Calculated properties

ωB97M-V/C-PCM//B3LYP-D4 predicts that the splitting of the germanium model compound GeF3-GeH3 at the Ge-Ge bond by the HF2⁻ anion in water (3 further explicit waters, etchant at 1 mol/L, associative path) (remark: this method missed its lab check; no saddle was found, so a constrained structure stands in for it) has a first transition-state free energy referenced to the reactants at infinite separation (germanium–fluorine bond formation, 25 °C) of 32.7 kJ mol⁻¹. ωB97M-V/C-PCM//B3LYP-D4 predicts that the aqueous cleavage of the Si-H bond of Si(SiH3)(PH2)(OH)-H (a cluster model of silicon with phosphorus) by water (3 further explicit waters, in pure water, associative path) (remark: this method missed its lab check; in ωB97M-V/SMD it lies below a neighboring minimum, so is no barrier from that side) has a free energy of activation from the separated reactants to the first transition state at 25 °C (Si–O bond formation with 2 hydrogen transfers) of 87.7 kJ mol⁻¹. ωB97M-V/C-PCM//B3LYP-D4 gives H3O⁺-promoted acid hydrolysis of the Si-Cl bond of the halogen-etched Si model cluster SiH2(SiH3)-Cl in water (3 further explicit waters, etchant at 1 mol/L, associative path) (remark: this method missed its lab check; no saddle was found, so a constrained structure stands in for it; probably too high, as the hydronium must stay beside the bond) a first transition-state free energy referenced to the reactants at infinite separation (silicon–oxygen bond formation, 25 °C) of 68.5 kJ mol⁻¹. ωB97M-V/C-PCM//B3LYP-D4 predicts that the aqueous oxidation of the Si-H bond of Si(OSiH3)3-H (a cluster model of silicon's native oxide) by H2O2 with HCl (3 further explicit waters, etchant at 1 mol/L, its parts already together, multistep oxidation) (remark: this method missed its lab check; in ωB97M-V/SMD it lies below a neighboring minimum, so is no barrier from that side) has a Gibbs free energy difference ΔG at 25 °C of transition state 1 (Si-O formation accompanied by H transfer) with respect to the sum of the isolated reactants of 88.4 kJ mol⁻¹. ωB97M-V/SMD//B3LYP-D4 predicts that the oxidation of a model Si(100) site by H2O2 in water (Si-Si bond of SiF2-Si, edge of a Si10 cage with H caps) (3 further explicit waters, etchant at 1 mol/L, multistep oxidation) (remark: this method missed its lab check; in ωB97M-V/SMD it lies below a neighboring minimum, so is no barrier from that side) has a Gibbs free energy difference ΔG at 25 °C of transition state 1 (Si-O formation accompanied by H transfer) with respect to the sum of the isolated reactants of 33.3 kJ mol⁻¹. r2SCAN-D4/SMD//B3LYP-D4 predicts that the aqueous cleavage of the Ge-H bond of Ge(GeH3)3-H (a cluster model of germanium) by OH⁻ (3 further explicit waters, etchant at 1 mol/L, direct path with no adduct) (remark: this method missed its lab check; no saddle was found, so a constrained structure stands in for it) has a free energy of activation for step 1 (Ge-H bond rupture with Ge-O bond formation) relative to the separate reactants at 25 °C of 126.8 kJ mol⁻¹. ωB97M-V/C-PCM//B3LYP-D4 predicts that the aqueous cleavage of the Hf-N bond of Hf(NH2)3-NHHf(NH2)3 (a cluster model of a nitrogen-rich nitride of Hf) by HF2⁻ (3 further explicit waters, etchant at 1 mol/L, a path on which the metal first binds the new group) (remark: this method missed its lab check; in ωB97M-V/SMD it lies below a neighboring minimum, so is no barrier from that side; includes the metal's uptake of water; the metal may hold too few waters; forms with a further bridge, which can be much lower, were left out) has a first transition-state free energy referenced to the reactants at infinite separation (hafnium–fluorine bond formation, 25 °C) of -288.6 kJ mol⁻¹. ωB97M-V/SMD//B3LYP-D4 predicts that the aqueous cleavage of the Ge-H bond of GeH(GeH3)2-H (a cluster model of germanium) by OH⁻ with N(CH3)4⁺ (3 further explicit waters, etchant at 1 mol/L, its parts already together, direct path with no adduct) (remark: this method missed its lab check; no saddle was found, so a constrained structure stands in for it) has a free energy of activation for step 1 (Ge-H bond rupture with Ge-O bond formation) relative to the separate reactants at 25 °C of 109.5 kJ mol⁻¹. DLPNO-CCSD(T)/CBS//B3LYP-D4 plus ωB97M-V/SMD solvation gives the aqueous cleavage of the Si-Si bond of SiH2(OH)-SiH2BH3⁻ (a cluster model of boron-doped silicon) by HF2⁻ (3 further explicit waters, etchant at 1 mol/L, associative path) (remark: this method missed its lab check; no saddle was found, so a constrained structure stands in for it; continuum solvation is poor at so high a charge) a first transition-state free energy referenced to the reactants at infinite separation (silicon–fluorine bond formation, 25 °C) of 54.2 kJ mol⁻¹. PBE0-D3(BJ)/SMD//B3LYP-D4 gives water-induced rupture of the Ge–Ge bond in the model germanium cluster Ge(GeH3)(OH)2-GeH3 with the aid of NH3 in aqueous medium (3 further explicit waters, etchant at 1 mol/L, associative path) (remark: this method missed its lab check; in ωB97M-V/SMD it lies below a neighboring minimum, so is no barrier from that side) a Gibbs free energy difference ΔG at 25 °C of transition state 1 (Ge-O formation accompanied by H transfer) with respect to the sum of the isolated reactants of 49.5 kJ mol⁻¹. PBE0-D3(BJ)/SMD//B3LYP-D4 gives HF2⁻-induced splitting of GeCl3-OGeH3 (GeO2 model cluster) at its Ge–O bond under aqueous conditions (3 further explicit waters, etchant at 1 mol/L, associative path) (remark: this method missed its lab check; no saddle was found, so a constrained structure stands in for it) a first transition-state free energy referenced to the reactants at infinite separation (germanium–fluorine bond formation, 25 °C) of 43.5 kJ mol⁻¹. ωB97M-V/C-PCM//B3LYP-D4 predicts that the aqueous cleavage of the In-O bond of In(OH)2(H2O)-OSn(OH)3 (a cluster model of an oxide of In, Ga, Zn or Sn, such as IGZO or ITO) by H3PO4 (3 further explicit waters, etchant at 1 mol/L, a path on which the metal first binds the new group) (remark: this method missed its lab check; in ωB97M-V/SMD it lies below a neighboring minimum, so is no barrier from that side; includes the metal's uptake of water; the metal may hold too few waters; forms with a further bridge, which can be much lower, were left out) has a first transition-state free energy referenced to the reactants at infinite separation (indium–oxygen bond formation, 25 °C) of -75.1 kJ mol⁻¹. ωB97M-V/C-PCM//B3LYP-D4 predicts that aqueous Si-O hydrolysis of low-k OSG (cluster model Si(CH3)(OH)2-OSi(OH)3) (3 further explicit waters, in pure water, associative path) (remark: this method missed its lab check; in ωB97M-V/SMD it lies below a neighboring minimum, so is no barrier from that side) has a free energy of activation from the separated reactants to the first transition state at 25 °C (Si–O bond formation with 2 hydrogen transfers) of 102.5 kJ mol⁻¹ and a Gibbs free energy of TS2 (Si–O bond cleavage with H transfer) relative to the separated reactants at 25 °C of 106.7 kJ mol⁻¹. ωB97M-V/SMD//B3LYP-D4 predicts that the splitting of the Ge-Ge bond by aqueous F⁻ in the GeF3-GeH3 cluster representing germanium (3 further explicit waters, etchant at 1 mol/L, associative path) (remark: this method missed its lab check; no saddle was found, so a constrained structure stands in for it; in ωB97M-V/SMD it lies below a neighboring minimum, so is no barrier from that side) has a first transition-state free energy referenced to the reactants at infinite separation (germanium–fluorine bond formation, 25 °C) of 32.9 kJ mol⁻¹. r2SCAN-D4/SMD//B3LYP-D4 gives aqueous Si-Br bond hydrolysis in the halogen-etched Si model cluster SiH2(SiH3)-Br (3 further explicit waters, in pure water, associative path) (remark: this method missed its lab check; no saddle was found, so a constrained structure stands in for it) a first transition-state free energy referenced to the reactants at infinite separation (silicon–oxygen bond formation, 25 °C) of 24.1 kJ mol⁻¹. r2SCAN-D4/SMD//B3LYP-D4 predicts that the Si-N bond-breaking reaction in wet etching of silicon nitride by aqueous HF plus H3O⁺ (cluster model SiF3-NHSiH3) (3 further explicit waters, etchant at 1 mol/L, its parts already together, associative path) (remark: this method missed its lab check; the vibrations don't confirm a saddle) has a Gibbs free energy difference ΔG at 25 °C of transition state 1 (Si-F formation accompanied by H transfer) with respect to the sum of the isolated reactants of 31.7 kJ mol⁻¹. ωB97M-V/C-PCM//B3LYP-D4 predicts that Si-O bond breaking by H2O in the water-solvated Si(OH)3-OSi(OH)3 cluster model of SiO2 (3 further explicit waters, in pure water, associative path) (remark: this method missed its lab check; in ωB97M-V/SMD it lies below a neighboring minimum, so is no barrier from that side) has a free energy of activation from the separated reactants to the first transition state at 25 °C (Si–O bond formation with 2 hydrogen transfers) of 77.7 kJ mol⁻¹ and a Gibbs free energy of TS2 (Si–O bond cleavage with H transfer) relative to the separated reactants at 25 °C of 83.1 kJ mol⁻¹. r2SCAN-D4/SMD//B3LYP-D4 gives the aqueous cleavage of the Ge-O bond of GeH2(GeH3)-OH (a cluster model of germanium) by H2O2 (keeping its O-O bond) (3 further explicit waters, etchant at 1 mol/L, associative path) (remark: this method missed its lab check; in ωB97M-V/SMD it lies below a neighboring minimum, so is no barrier from that side) a free energy of activation from the separated reactants to the first transition state at 25 °C (Ge–O bond formation with 2 hydrogen transfers) of 73.7 kJ mol⁻¹ and a ΔG(separated reactants → TS2) for Ge–O bond cleavage with 2 transfers of H at 25 °C of 74.4 kJ mol⁻¹. PBE0-D3(BJ)/SMD//B3LYP-D4 gives the splitting of the germanium model compound Ge(GeH3)(OH)2-GeH3 at the Ge-Ge bond by the NH2O⁻ anion in water (3 further explicit waters, etchant at 1 mol/L, associative path) (remark: this method missed its lab check; no saddle was found, so a constrained structure stands in for it) a first transition-state free energy referenced to the reactants at infinite separation (germanium–oxygen bond formation, 25 °C) of 16.8 kJ mol⁻¹. LC-ωPBE-D3(BJ)/SMD//B3LYP-D4 predicts that the aqueous oxidation of the Si-Ge bond of Si(GeH3)(OH)2-GeH3 (a cluster model of SiGe) by ClO⁻ (3 further explicit waters, etchant at 1 mol/L, multistep oxidation) (remark: this method missed its lab check; the vibrations don't confirm a saddle) has a first transition-state free energy referenced to the reactants at infinite separation (silicon–oxygen bond formation, 25 °C) of 47.3 kJ mol⁻¹. PBE0-D3(BJ)/SMD//B3LYP-D4 gives the splitting of the silicon–fluorine bond of Si(SiH3)3–F (a cluster mimicking silicon etched with a halogen) by OH⁻ in water (2 further explicit waters, etchant at 1 mol/L, associative path) (remark: this method missed its lab check; no saddle was found, so a constrained structure stands in for it; in ωB97M-V/SMD it lies below a neighboring minimum, so is no barrier from that side) a Gibbs free energy difference ΔG at 25 °C of transition state 1 (Si-O formation accompanied by H transfer) with respect to the sum of the isolated reactants of 36.8 kJ mol⁻¹. ωB97M-V/SMD//B3LYP-D4 predicts that the oxidation of the Ge–Si bond in the SiGe cluster model GeF3-SiH3 by H2O2 in aqueous solution (3 further explicit waters, etchant at 1 mol/L, multistep oxidation) (remark: this method missed its lab check; no saddle was found, so a constrained structure stands in for it) has a Gibbs energy of the first transition state relative to the separated reactants (Si-O forms, Ge-Si breaks and 2 H transfers, 25 °C) of 27.8 kJ/mol. LC-ωPBE-D3(BJ)/SMD//B3LYP-D4 gives the aqueous oxidation of the Si-C bond of Si(OH)3-CH2SiH3 (a cluster model of SiC or SiCO) by H2O2 with F⁻ (3 further explicit waters, etchant at 1 mol/L, its parts already together, multistep oxidation) (remark: this method missed its lab check; in ωB97M-V/SMD it lies below a neighboring minimum, so is no barrier from that side) a Gibbs free energy difference ΔG at 25 °C of transition state 1 (Si-O formation accompanied by H transfer) with respect to the sum of the isolated reactants of 66.0 kJ mol⁻¹. LC-ωPBE-D3(BJ)/SMD//B3LYP-D4 gives the oxidation of the Si-Si bond in the silicon cluster model Si(OH)3-SiH3 by H2O2 in aqueous solution (4 further explicit waters, etchant at 1 mol/L, multistep oxidation) (remark: this method missed its lab check; in ωB97M-V/SMD it lies below a neighboring minimum, so is no barrier from that side) a Gibbs free energy difference ΔG at 25 °C of transition state 1 (Si-O formation accompanied by H transfer) with respect to the sum of the isolated reactants of 71.0 kJ mol⁻¹.